Computed values

[transition-state theory on r²SCAN+rVV10] single Co adatom on Cu(100) with 0.25 ML In substituted into the top layer (remark: not checked against measurements; the adatom is metastable, as it's lower once it enters or rearranges the surface; the added element's arrangement is assumed; the prefactor is assumed, and may be tenfold off): single-path rate of place exchange between adatom and surface atom at 25 °C = 9.4e+06 s⁻¹, single-path rate of place exchange between adatom and surface atom at 100 °C = 1.3e+08 s⁻¹, single-path rate of place exchange between adatom and surface atom at 250 °C = 2.7e+09 s⁻¹, single-path rate of place exchange between adatom and surface atom at 400 °C = 1.4e+10 s⁻¹